## NH3 adsorbed on the Mo(110) surface with 2.3 preadsorbed Cp ligands per nm², A = 1.75 nm²
optB88-vdW//rev-vdW-DF2 results
remark: the same calculation in rev-vdW-DF2 missed its lab check on clean surfaces; the clean surface's cell may differ in width
adsorption energy relative to that on the clean surface (positive = destabilized): 0.23 eV

## NH2 adsorbed on the Ru(0001) surface with 1.3 preadsorbed Cp ligands per nm², A = 1.59 nm²
optB88-vdW//rev-vdW-DF2 results
remark: the same calculation in rev-vdW-DF2 missed its lab check on clean surfaces; the clean surface's cell may differ in width
adsorption energy relative to that on the clean surface (positive = destabilized): 0.04 eV

## atomic oxygen bound to Rh(111) in the presence of 1.9 preadsorbed Cp ligands per nm², A = 1.57 nm²
optB88-vdW//rev-vdW-DF2 results
remark: the same calculation in rev-vdW-DF2 missed its lab check on clean surfaces; the clean surface's cell may differ in width
adsorption energy relative to that on the clean surface (positive = destabilized): -0.03 eV

## SiHI2 adsorbed on Si-terminated tetragonal MoSi2(112) precovered with 16.9 Si per nm², 1.24 nm² cell
r2SCAN+rVV10//rev-vdW-DF2 results
remark: the same calculation in rev-vdW-DF2 missed its lab check on clean surfaces; the surface itself rearranges; the layer rearranges into a lower form than its reference; an adsorbed state may be short-lived; the layer has a lower arrangement that the search missed
adsorption energy relative to that on the clean surface (positive = destabilized): -0.06 eV

## OH adsorbed on Ir(111) precovered with 1.9 (MeCp) per nm², 1.61 nm² cell
optB88-vdW//rev-vdW-DF2 results
remark: the same calculation in rev-vdW-DF2 missed its lab check on clean surfaces; the clean surface's cell may differ in width
adsorption energy relative to that on the clean surface (positive = destabilized): -0.12 eV

## Al(CH3)2 adsorbed on Al/Ni-terminated NiAl(110) precovered with 8.5 CO per nm², 0.94 nm² cell
rev-vdW-DF2 results
remark: this method missed its lab check on clean surfaces; it binds differently on the clean surface
adsorption energy relative to that on the clean surface (positive = destabilized): 0.29 eV

## adsorbed SiHCl3 on CoSi(100) (mixed Co/Si termination, O precoverage 7.7 nm⁻²), A = 1.17 nm²
optB88-vdW//rev-vdW-DF2 results
remark: the same calculation in rev-vdW-DF2 missed its lab check on clean surfaces; the surface itself rearranges; the layer rearranges into a lower form than its reference; an adsorbed state may be short-lived; it may split as it lands; a pose with a barely broken bond is lower; the layer has a lower arrangement that the search missed; it binds differently on the clean surface
adsorption energy relative to that on the clean surface (positive = destabilized): 0.27 eV

## Si2Cl6 adsorbed on the CH3O-precovered Si-terminated NbSi2(10-12) surface (3.9 CH3O/nm²), A = 1.53 nm²
optB88-vdW//rev-vdW-DF2 results
remark: the same calculation in rev-vdW-DF2 missed its lab check on clean surfaces; the surface itself rearranges; the layer rearranges into a higher form than its reference, and a lower one may exist; an adsorbed state may be short-lived; it binds differently on the clean surface
adsorption energy relative to that on the clean surface (positive = destabilized): -0.38 eV

## Si2H6 adsorbed on Si-terminated C54-TiSi2(111) precovered with 4.4 CH3CH(CH3)O per nm², 1.36 nm² cell
rev-vdW-DF2 results
remark: this method missed its lab check on clean surfaces; the surface itself rearranges; the layer rearranges into a lower form than its reference; an adsorbed state may be short-lived; the search may have missed a lower arrangement of the layer; it binds differently on the clean surface
adsorption energy relative to that on the clean surface (positive = destabilized): 0.34 eV

## CoCp adsorbed on Si-terminated CoSi2(111) precovered with 2.0 Co(Cp) per nm², A = 1.49 nm²
RPBE//rev-vdW-DF2 results
remark: the same calculation in rev-vdW-DF2 missed its lab check on clean surfaces; the clean surface's cell may differ in width
adsorption energy relative to that on the clean surface (positive = destabilized): 0.79 eV

## AlH(CH3) adsorbed on Al-terminated θ-CuAl2(001) precovered with 2.2 acac per nm², 1.83 nm² cell, acac: acetylacetonate
optB88-vdW//rev-vdW-DF2 results
remark: the same calculation in rev-vdW-DF2 missed its lab check on clean surfaces; the surface itself rearranges; the layer has a lower arrangement that the search missed; the clean surface's cell may differ in width
adsorption energy relative to that on the clean surface (positive = destabilized): -0.27 eV

## RuH2(PF3)2 adsorbed on Al-terminated RuAl(100) precovered with 7.4 Al per nm², 1.07 nm² cell
optB88-vdW//rev-vdW-DF2 results
remark: the same calculation in rev-vdW-DF2 missed its lab check on clean surfaces; an adsorbed state may be short-lived
adsorption energy relative to that on the clean surface (positive = destabilized): 0.48 eV

## adsorbed PF3 on NiSi(111) (mixed Ni/Si termination, 13.0 Si/nm² preadsorbed), A = 1.54 nm²
RPBE//rev-vdW-DF2 results
remark: the same calculation in rev-vdW-DF2 missed its lab check on clean surfaces; the search may have missed a lower arrangement of the layer; the clean surface's cell may differ in width
adsorption energy relative to that on the clean surface (positive = destabilized): 0.56 eV